First-principles data

| formula | space group | case | theory | result |
|---|---|---|---|---|
| rhombohedral NiF3 | R-3 | at T = 300 K | r²SCAN+U | phononic part of the thermal conductivity 12 W/m·K; kL (no isotope scattering) 12 W/m·K; lattice thermal conductivity at a crystallite size of 100 nm 8.0 W/m·K; lattice thermal diffusivity 3.9 mm²/s; constant-volume heat capacity 3.07 MJ/(m³ K); Cv-weighted anharmonic phonon linewidth as % of frequency 1.9 |
| tetragonal WHfMgO6 | P4_2nm | at T = 300 K | r²SCAN | κL along a 6.3 W/m·K; κph ∥ b 6.3 W/m·K; phonon thermal conductivity parallel to c 5.5 W/m·K |
| cubic V2Si2O7 | Fd-3m | at T = 300 K | r²SCAN+U | phononic part of the thermal conductivity 3.9 W/m·K; kL (no isotope scattering) 4.0 W/m·K; lattice thermal conductivity at a crystallite size of 100 nm 3.5 W/m·K; lattice thermal diffusivity 1.3 mm²/s; constant-volume heat capacity 3.07 MJ/(m³ K); Cv-weighted anharmonic phonon linewidth as % of frequency 5.6 |
| rhombohedral NiBi2GeO6 | R3 | at T = 300 K | r²SCAN+U | phononic part of the thermal conductivity 3.9 W/m·K; kL (no isotope scattering) 3.9 W/m·K; lattice thermal conductivity at a crystallite size of 100 nm 2.5 W/m·K; lattice thermal diffusivity 1.4 mm²/s; constant-volume heat capacity 2.78 MJ/(m³ K); Cv-weighted anharmonic phonon linewidth as % of frequency 4.1 |
| Hg2GeSiAs4 | I-4 | at 600 K | r²SCAN+rVV10 | κL along a 0.50 W/m·K; κph ∥ b 0.50 W/m·K; phonon thermal conductivity parallel to c 0.45 W/m·K |
| La4N2Te3 | C2/m | at 300 K | r²SCAN+rVV10 | κL along a 1.1 W/m·K; κph ∥ b 3.3 W/m·K; phonon thermal conductivity parallel to c 1.3 W/m·K |
| monoclinic MnAgO2 | C2/m | at T = 600 K | r²SCAN+U | phononic part of the thermal conductivity 10 W/m·K; kL (no isotope scattering) 10 W/m·K; lattice thermal conductivity at a crystallite size of 100 nm 7.2 W/m·K; lattice thermal diffusivity 3.3 mm²/s; constant-volume heat capacity 3.09 MJ/(m³ K); Cv-weighted anharmonic phonon linewidth as % of frequency 4.5 |
| pyroxene-type GaBiO3 | - | at T = 300 K | r²SCAN | κL along a 4.0 W/m·K; κph ∥ b 3.1 W/m·K; phonon thermal conductivity parallel to c 1.9 W/m·K |
| monoclinic RhSbO4 | P2_1/c | at T = 600 K | r²SCAN | phononic part of the thermal conductivity 9.4 W/m·K; kL (no isotope scattering) 9.4 W/m·K; lattice thermal conductivity at a crystallite size of 100 nm 7.4 W/m·K; lattice thermal diffusivity 2.8 mm²/s; constant-volume heat capacity 3.36 MJ/(m³ K); Cv-weighted anharmonic phonon linewidth as % of frequency 2.2 |
| rhombohedral Ag3NSeO3 | R3c | at T = 300 K | r²SCAN | κL along a 0.83 W/m·K; κph ∥ b 0.83 W/m·K; phonon thermal conductivity parallel to c 0.91 W/m·K |
| Sr2PdHfO6 | P21/c | at 600 K | r²SCAN | phononic part of the thermal conductivity 2.2 W/m·K; kL (no isotope scattering) 2.2 W/m·K; lattice thermal conductivity at a crystallite size of 100 nm 1.9 W/m·K; lattice thermal diffusivity 0.72 mm²/s; constant-volume heat capacity 3.03 MJ/(m³ K); Cv-weighted anharmonic phonon linewidth as % of frequency 5.3 |
| cubic Na3CoC2O6Cl | Fd-3 | at T = 300 K | r²SCAN+U | phononic part of the thermal conductivity 1.3 W/m·K; kL (no isotope scattering) 1.3 W/m·K; lattice thermal conductivity at a crystallite size of 100 nm 1.1 W/m·K; lattice thermal diffusivity 0.58 mm²/s; constant-volume heat capacity 2.23 MJ/(m³ K); Cv-weighted anharmonic phonon linewidth as % of frequency 3.7 |